Simulation summary

a C vacancy close to the SiO2/4H-SiC interface, SiO2 covering both polar faces of the 4H-SiC (6.4 Å into the 4H-SiC from interface 1, the Si face, (0001), of 4H-SiC against SiO2, at a site bonded to 4 Si) was studied in HISS (remark: one site in one model; the same calculation in HSE06 missed its lab check), where its +2/+1 CTL referenced to the 4H-SiC VBM equals 1.91 eV, its +1/0 CTL referenced to the 4H-SiC VBM equals 1.98 eV, its 0/-1 CTL referenced to the 4H-SiC VBM equals 3.12 eV and its -1/-2 CTL referenced to the 4H-SiC VBM equals 3.18 eV.